{"formula": "GaCl", "sg": "C2/m", "case": "neutral antisite Cl on the Ga sublattice, 32-atom supercell", "xc": "LDA", "remark": "doubtful", "total spin magnetic moment of the cell [μ_B]": 0.000}